{"compound": "(0001)-oriented wurtzite-type Al0.67Sc0.33N between Ru(0001) electrodes at zero bias", "system": "8 cation planes thick, ordered alloy with zigzag chains of the rarer cation, hcp Ru strained to fit the film, abrupt single-domain model, with 1 N added for each outermost cation at its top interface, polarized toward the top interface, at the interface that the polarization points toward", "method": "r2SCAN+rVV10", "remark": "not checked against measurements", "areal density of contacts from the film's N to the electrode's Ru [per nm²]": 32.6, "shortest length of contacts from the film's N to the electrode's Ru [Å]": 1.93, "mean length of contacts from the film's N to the electrode's Ru [Å]": 2.01, "areal density of contacts from the film's Sc to the electrode's Ru [per nm²]": 6.0, "shortest length of contacts from the film's Sc to the electrode's Ru [Å]": 3.35, "mean length of contacts from the film's Sc to the electrode's Ru [Å]": 3.51}